Calculated properties

Within DFT (r2SCAN), ZrGa2AgO6 in Pc (remark: the magnetic order is undecided) is found to have a largest atomic moment of 0.15 μB, a magnetisation of 0.01 T, a size of the spin polarisation at Fermi level of 10 % and a lead of parallel spins over the best other order of 0.0 meV per magnetic atom. Within r2SCAN+U, Zr2NiO5 in P-1 is found to have a largest atomic moment of 1.66 μB, a magnetisation of 0.00 T and a lead of parallel spins over the best other order of -61 meV per magnetic atom. RuZr2O6 in P21/c was studied in DFT (r2SCAN), where its largest atomic moment equals 1.08 μB, its magnetisation equals 0.00 T and its lead of parallel spins over the best other order equals -17 meV per magnetic atom. AuPt2Pd in P4/mmm was studied in DFT (r2SCAN) (remark: the magnetic order is undecided), where its largest atomic moment equals 0.29 μB, its magnetisation equals 0.14 T, its size of the spin polarisation at Fermi level equals 36 % and its lead of parallel spins over the best other order equals 1 meV per magnetic atom. TaN2 in Pcca was studied in DFT (r2SCAN), where its largest atomic moment equals 0.24 μB, its magnetisation equals 0.00 T and its size of the spin polarisation at Fermi level equals 0.00 %. Within DFT (r2SCAN), MnTi5Sb3 in P63/mcm is found to have a largest atomic moment of 3.02 μB, a magnetisation of 0.08 T, a size of the spin polarisation at Fermi level of 13 % and a lead of parallel spins over the best other order of 11 meV per magnetic atom. Mn3AsPo2 in P63/mmc was studied in DFT (r2SCAN) (remark: the magnetic order is undecided), where its largest atomic moment equals 4.30 μB, its magnetisation equals 0.34 T, its size of the spin polarisation at Fermi level equals 59 % and its lead of parallel spins over the best other order equals -46.1 meV per magnetic atom. Within r2SCAN+U, Mg3Cu5Cs3F24 in Cm (remark: the magnetic order is undecided) is found to have a largest atomic moment of 1.23 μB, a magnetisation of 0.04 T and a lead of parallel spins over the best other order of -62 meV per magnetic atom. Be3Ni4Co4Mn2Sr2Si3As4 in I4/mmm was studied in DFT (r2SCAN), where its largest atomic moment equals 3.68 μB, its magnetisation equals 0.00 T, its size of the spin polarisation at Fermi level equals 0.00 % and its lead of parallel spins over the best other order equals -467 meV per magnetic atom. Os2PbO6 in P-31m was studied in hybrid DFT (HSE06), where its largest atomic moment equals 1.31 μB, its magnetisation equals 0.00 T and its lead of parallel spins over the best other order equals -193 meV per magnetic atom. Cr3NbTi2Si3 in Amm2 was studied in DFT (r2SCAN), where its largest atomic moment equals 2.25 μB, its magnetisation equals 0.47 T, its size of the spin polarisation at Fermi level equals 40 % and its lead of parallel spins over the best other order equals 49 meV per magnetic atom. Within DFT (r2SCAN), Ni9N in R3 (remark: the magnetic order is undecided) is found to have a largest atomic moment of 0.84 μB, a magnetisation of 0.38 T, a size of the spin polarisation at Fermi level of 44 % and a lead of parallel spins over the best other order of 0.0 meV per magnetic atom. RhCa2Si in P21/m was studied in DFT (r2SCAN), where its largest atomic moment equals 0.11 μB, its magnetisation equals 0.00 T and its size of the spin polarisation at Fermi level equals 0.00 %. Within r2SCAN+U, FeCs3I3Br2F in Pc is found to have a largest atomic moment of 3.69 μB, a magnetisation of 0.00 T and a lead of parallel spins over the best other order of -9.7 meV per magnetic atom. CrGa2ScSe6 in Pmn21 was studied in r2SCAN+rVV10, where its largest atomic moment equals 2.94 μB, its magnetisation equals 0.00 T and its lead of parallel spins over the best other order equals -2 meV per magnetic atom. Nb5S8 in P312 was studied in r2SCAN+rVV10 (remark: the magnetic order is undecided), where its largest atomic moment equals 1.07 μB, its magnetisation equals 0.02 T, its size of the spin polarisation at Fermi level equals 27 % and its lead of parallel spins over the best other order equals -6 meV per magnetic atom. Within r2SCAN+U, CrNiAc2O6 in C2/m is found to have a largest atomic moment of 1.76 μB, a magnetisation of 0.38 T and a lead of parallel spins over the best other order of 18 meV per magnetic atom. Within DFT (r2SCAN), SnAuMnNbSi in P21/m is found to have a largest atomic moment of 3.63 μB, a magnetisation of 0.00 T, a size of the spin polarisation at Fermi level of 0.00 % and a lead of parallel spins over the best other order of -6 meV per magnetic atom. MoIn2O5 in Cc was studied in r2SCAN+U, where its largest atomic moment equals 1.07 μB, its magnetisation equals 0.00 T and its lead of parallel spins over the best other order equals -3 meV per magnetic atom. V2P4S13 in P-1 was studied in r2SCAN+rVV10, where its largest atomic moment equals 1.71 μB, its magnetisation equals 0.00 T and its lead of parallel spins over the best other order equals -1 meV per magnetic atom. Within DFT (r2SCAN), Ru7La3 in P-6m2 (remark: the magnetic order is undecided) is found to have a largest atomic moment of 0.77 μB, a magnetisation of 0.09 T, a size of the spin polarisation at Fermi level of 17 % and a lead of parallel spins over the best other order of 2.3 meV per magnetic atom. Within r2SCAN+U, MnCoZn2O4 in Pc is found to have a largest atomic moment of 3.98 μB, a magnetisation of 0.00 T and a lead of parallel spins over the best other order of -94 meV per magnetic atom. FeCl2 in P-3m1 was studied in r2SCAN+U+rVV10, where its largest atomic moment equals 3.61 μB, its magnetisation equals 0.00 T and its lead of parallel spins over the best other order equals -0.7 meV per magnetic atom. Experiment gives FeCl2 (R-3m) an ordered moment of 4.2 μB (for Fe, 4.2 K). Experiment gives FeCl2 (phase not stated) a saturation magnetisation of 0.758 T (single crystal, along c, 1.3 K, field-induced saturation of a metamagnet). Within DFT (r2SCAN), Y2CuHfO6 in Ibca is found to have a largest atomic moment of 0.66 μB, a magnetisation of 0.00 T and a lead of parallel spins over the best other order of -2 meV per magnetic atom. Within DFT (r2SCAN), GeIr2O5 in P-1 is found to have a largest atomic moment of 0.29 μB, a magnetisation of 0.00 T, a size of the spin polarisation at Fermi level of 0.00 % and a lead of parallel spins over the best other order of -12 meV per magnetic atom. Within DFT (r2SCAN), In3Ti4B2 in Pmmm is found to have a largest atomic moment of 1.04 μB, a magnetisation of 0.00 T and a size of the spin polarisation at Fermi level of 0.00 %. NiAs-type MnSb was studied in DFT (r2SCAN), where its largest atomic moment equals 3.88 μB, its magnetisation equals 1.00 T, its size of the spin polarisation at Fermi level equals 4 % and its lead of parallel spins over the best other order equals 80 meV per magnetic atom. Experiment gives it an ordered moment of 3.3 μB (NiAs type, powder, for Mn, 293 K, magnetic form factor extrapolated to zero scattering vector, neutron diffraction) and a saturation magnetisation of 0.89 T (293 K). MoV3O6 in Ia-3 was studied in r2SCAN+U (remark: the magnetic order is undecided), where its largest atomic moment equals 1.72 μB, its magnetisation equals 0.16 T and its lead of parallel spins over the best other order equals -15 meV per magnetic atom. ZrSc2CoO6 in P1 was studied in r2SCAN+U (remark: the magnetic order is undecided), where its largest atomic moment equals 2.62 μB, its magnetisation equals 0.15 T and its lead of parallel spins over the best other order equals 0.0 meV per magnetic atom. HoNiPb5 in Pm was studied in DFT (r2SCAN) (remark: 4f moments left out; the magnetic order is undecided), where its largest atomic moment equals 0.06 μB, its magnetisation equals 0.00 T, its size of the spin polarisation at Fermi level equals 4 % and its lead of parallel spins over the best other order equals 0.0 meV per magnetic atom. HfNiCuO4 in P2/c was studied in r2SCAN+U, where its largest atomic moment equals 1.65 μB, its magnetisation equals 0.00 T and its lead of parallel spins over the best other order equals -90 meV per magnetic atom. ZnV4Si3 in R3 was studied in DFT (r2SCAN), where its largest atomic moment equals 0.75 μB, its magnetisation equals 0.00 T, its size of the spin polarisation at Fermi level equals 0.00 % and its lead of parallel spins over the best other order equals -8 meV per magnetic atom.